{"formula": "amorphous In-Zn oxide (In:Zn = 1:2)", "case": "O atom (bonded to 3 In and 1 Zn; to 2 In and 1 Zn without the defect; 2.41 Å from the defect) at an O vacancy holding two H (charge +2; as one H on metal and a hydroxyl; the missing O was bonded to 2 In and 1 Zn; nearest metals Zn at 1.9 Å, In at 2.0 Å, In at 2.0 Å, In at 3.2 Å and Zn at 3.9 Å)", "xc": "r2SCAN meta-GGA", "remark": "not checked against measurements; a learned potential made the glass; without the cell's charged background, about 0.2 eV higher per unit of positive charge; with the core hole its sign may differ", "initial-state O 1s core-level binding energy shift relative to the O average in the defect-free film [eV]": 0.65, "change in the atom's initial-state O 1s binding energy on introducing the defect [eV]": 0.80}
{"formula": "amorphous In-Ga oxide (In:Ga = 1:2)", "case": "O atom (bonded to 2 In and 1 Ga; 3.32 Å from the defect) at an O vacancy holding one H (charge +1; as H on metal; the missing O was bonded to 3 Ga; nearest metals Ga at 1.9 Å, Ga at 1.9 Å, Ga at 2.6 Å, In at 3.2 Å and Ga at 3.3 Å)", "xc": "r2SCAN meta-GGA", "remark": "not checked against measurements; a learned potential made the glass; without the cell's charged background, about 0.2 eV higher per unit of positive charge; with the core hole its sign may differ", "initial-state O 1s core-level binding energy shift relative to the O average in the defect-free film [eV]": -0.71, "change in the atom's initial-state O 1s binding energy on introducing the defect [eV]": -0.17}